Pt4GaAlGe2 (space group Pm), (001) surface, slab: large by the study of adsorption in BEEF-vdW (on RPBE's structures) => BEEF-vdW ensemble standard deviation of the CO adsorption energy 0.19 eV